[PBEsol] RuTaB in Pmma, r2SCAN-optimized geometry with lattice parameters b < c < a: ballistic conductance per area (across the (111) plane) = 0.788 ×10¹⁵ S/m²
[PBEsol] NiSi (MnP-type), (110) twin boundary, C on Si site, solute coverage of one atom per 0.68 nm² (remark: not checked against measurements; the fracture surfaces are metastable): Rice-Wang change in the work of separation per solute atom (negative if embrittling) (solute at its most stable site on either fracture surface) = -1.22 eV
[vdW-DF2] C2H6 adsorbed on the clean W(110) surface, undissociated, 0.88 molecules/nm² (remark: the same calculation in r2SCAN+rVV10 missed its lab check): adsorption energy (negative if bound) = -0.20 eV
[RPBE at r2SCAN's lattice] zinc-blende SiGe in F-43m, interstitial Si, an ordered alloy, charge 0, C1 symmetry, local vibrational mode: the 3rd highest of 4, in a phonon gap (remark: its lab check passed, but had no case like this): harmonic wavenumber (64-site cell, one k-point) = 305 cm-1
[scalar-relativistic Hartree-Fock] an isolated pair of neutral Na and Hg atoms, lowest electronic state found, head-on collision, by centre-of-mass energy (remark: not checked against measurements): distance of closest approach (at 1 eV) = 2.401 Å, distance of closest approach (at 3 eV) = 2.023 Å, distance of closest approach (at 10 eV) = 1.638 Å, distance of closest approach (at 30 eV) = 1.334 Å, distance of closest approach (at 100 eV) = 1.035 Å, distance of closest approach (at 300 eV) = 0.781 Å
[rev-vdW-DF2] W substituting for one Ti atom at a depth of 4.0 Å in Al-terminated Al3Ti(110): height of W above the clean surface's top atoms = -4.05 Å, displacement of W from the lattice site = 0.02 Å, distance from W to the nearest Al = 2.68 Å, Bader charge of W = -2.37 e, largest displacement of a host atom = 0.09 Å
[RPBE//r2SCAN+rVV10] otherwise clean AlN(11-20), reaction OH* → O* + H* (decomposition of an adsorbed fragment; the group's H moves to a surface N atom that is three or more bonds from its site, and its O atom bonds to a surface Al atom that is two bonds from its site) at two bonded surface atoms (Al-OH and N-H), simulation cell of area 1.07 nm² (remark: r2SCAN+rVV10 missed its lab check on barriers): activation barrier = 1.38 eV, reverse barrier = 0.15 eV
[ωB97X-D3(BJ)] gas-phase reaction between MoO2F2 and SiH4 yielding the addition product MoO(SiH3)(OH)F2: H-Si distance (broken bond, in the product) = 2.96 Å, H-Si Mayer bond order (broken bond, in the product) = 0.00, Mo-Si distance (new bond in the product) = 2.53 Å, Mo-Si Mayer bond order (new bond in the product) = 0.93, H-O distance (new bond in the product) = 0.96 Å, H-O Mayer bond order (new bond in the product) = 0.95
[r2SCAN] GaAs (space group F-43m) doped with 3.4×10²⁰ cm⁻³ C occupying 1.56% of the As sublattice, neutral dopants in a periodic supercell, undoped r2SCAN lattice parameters, without SOC (remark: not checked against measurements): dopant scattering potential for holes (rms matrix element times cell volume, between states 0.48 Å⁻¹ apart and 0.20 eV from the band edge) = 9 eV Å³
[LC-ωPBE-D3(BJ)/SMD//B3LYP-D4] the aqueous cleavage of the Si-N bond of Si(NH2)2(OH)-NHSiH3 (a cluster model of silicon nitride) by water (helped by HF), 3 further explicit waters, etchant at 1 mol/L, associative path (remark: this method missed its lab check; in ωB97M-V/SMD it lies below a neighboring minimum, so is no barrier from that side): Gibbs energy of the second transition state relative to the separated reactants (H transfer, 25 °C) = -7.4 kJ/mol
[r2SCAN+rVV10//PBE0-D3(BJ)] gas-phase reaction WO2Cl → WO2 + Cl: reaction enthalpy at 298 K = 479.7 kJ/mol
[rev-vdW-DF2] Ti(NH3)CpCl3 adsorbed on N/Ti-terminated TiN(100): shortest bond from adsorbate Cl to surface Ti = 2.55 Å, longest Ti-C bond length within the adsorbate = 2.40 Å, longest C-C bond length within the adsorbate = 1.43 Å, longest Ti-Cl bond length within the adsorbate = 2.48 Å, Ti-N bond length within the adsorbate = 2.25 Å